DFT results

crystal, symmetry, system, method, result
BaMg2AlSb3(001), C2/m, -, r2SCAN+rVV10, E_surf 0.54 J m-2
Y16Ni15PoO56, R-3m, -, r2SCAN+U, calculated density 5.86 g/cm^3; formation energy with respect to competing phases 71 meV per atom; electronic density of states at the Fermi level N(E_F) 0.15 per eV per atom
epsilon-ZrH2, I4/mmm, (213) surface, r2SCAN, work function 3.30 eV
Ti3Al2C2, R-3m, without spin polarization, r2SCAN, ΔE_f -0.74 eV/atom
ScTa2N, I4/mmm, -, r2SCAN, ΔE_f -1.02 eV/atom
Sc2HfO5(110), Cmcm, against: GaAs, "HSE06, as a correction to r2SCAN", HSE06 ionisation potential (IP) 7.31 eV; electron affinity (EA) from the HSE06 hybrid functional 0.73 eV
Zr3NiPt2In2Te, Imm2, -, PBEsol, calculated density 9.72 g/cm^3; formation energy with respect to competing phases 28 meV per atom
Mg24Pt16Zn9, R3m, -, PBEsol, modulus of rigidity 37 GPa; Young's modulus E 99 GPa
MgZn2Be3S6(110), Pc, -, r2SCAN, E_surf 0.52 J m-2
Sr2Ru3O12, I41/a, -, HSE06, calculated bandgap energy 0.00 eV
Zr2Nb3AlGeSi2(101), Pnma, -, r2SCAN, "r2SCAN E_ads(CH4, molecular) -0.32 eV"
Al2GeSiAs2O12, Cmm2, -, r2SCAN, self-trapping energy E_ST of a hole 0.11 eV; depth of the hole polaron level 0.75 eV